Computed values

1. Zr3NiRu2Ga3 intermetallic (P-62m, No. 189): r2SCAN meta-GGA absorption cross section per particle volume (C_abs/V) for a small sphere immersed in water, 400 to 700 nm 11 μm²/μm³, absorption cross section per particle volume (C_abs/V) for a small sphere immersed in water, 700 to 1350 nm 4.1 μm²/μm³